Computed values

* Sr$_2$La$_2$CuMnO$_8$ (space group #12): r2SCAN+U shifted to the HSE06 gap refractive index at long wavelengths 2.45, electronic permittivity 6.02, refractive index at 589 nm 2.79, birefringence at long wavelengths 0.570, birefringence at 589 nm 1.066, onset of direct absorption at 1 per μm 1.60 eV
* Er$_2$ZrS$_5$ (space group #62): HSE06 (remark: 4f levels left out) computed least direct gap 2.07 eV
* SrI$_2$·H$_2$O (space group #62): r2SCAN mean Bader basin volume (Sr) 19.9 Å³, mean Bader basin volume (O) 16.5 Å³, mean Bader basin volume (H) 2.5 Å³, mean Bader basin volume (I) 50.6 Å³
* Ti$_2$Pd$_3$In$_2$ (space group #166): r2SCAN mean Bader charge (Ti) 1.47 e, mean Bader charge (Pd) -1.13 e, mean Bader charge (In) 0.23 e
* Ag$_3$NbSe$_2$S$_2$ (space group #35): r2SCAN+rVV10 elastic constant (C44) 6.5 GPa, elastic constant (C55) 6.0 GPa, elastic constant (C66) 22.3 GPa
* Si5O(PO4)6 (space group R-3): r2SCAN+SOC r2SCAN gap with the coupling 6.69 eV
* Rb4CaNp3O12 (space group Im-3m): r2SCAN energy above hull 0.0 meV/atom, cohesive energy 5.51 eV/atom, density 6.67 g/cm³, formation energy with spin-orbit coupling -2.935 eV/atom
* C12H26Br2N2O2 (space group P-1): r2SCAN+rVV10 mean Bader basin volume (C) 7.7 Å³, mean Bader basin volume (H) 5.8 Å³, mean Bader basin volume (O) 16.2 Å³, mean Bader basin volume (N) 9.8 Å³, mean Bader basin volume (Br) 40.5 Å³
* CoIF$_2$ (space group #12): HSE06 sizes of the largest moments within atomic spheres (Co) 2.65 μB
* LiV$_3$Cl$_8$ (space group #166): r2SCAN+U+rVV10 mean Bader basin volume (Li) 3.5 Å³, mean Bader basin volume (V) 10.5 Å³, mean Bader basin volume (Cl) 27.6 Å³
* LaSbF$_8$ (space group #11), Mössbauer hyperfine parameters of 121Sb: r2SCAN isomer shift against InSb (Sb) 10.07 mm/s, quadrupole coupling (Sb) 2.63 mm/s, field gradient Vzz (Sb) -6.00 ×10²¹ V/m², field gradient's asymmetry (Sb) 0.30
* Cs2As2O5 (space group P1): r2SCAN shifted to the HSE06 gap refractive index at long wavelengths 1.74, electronic permittivity 3.01, refractive index at 589 nm 1.76, birefringence at long wavelengths 0.083, birefringence at 589 nm 0.092, Abbe number 38